First-principles data

Calculations on phosphorus trapped by the silicon vacancy in Ni₂Si [Pnma, orthorhombic] (P coordinated by 9 Ni) with PBEsol on rescaled r2SCAN geometries (remark: not checked against measurements; the lowest interstitial has a host atom off its site, which may take a high barrier to reach; in the undisturbed crystal it would dissolve less, bind to vacancies more strongly and perhaps move faster) yield a binding energy of interstitial P to the vacancy (positive if they attract, without zero-point energy) of 5.07 eV and a binding energy of interstitial P to the vacancy (positive if they attract, with zero-point energy from r2SCAN) of 5.08 eV.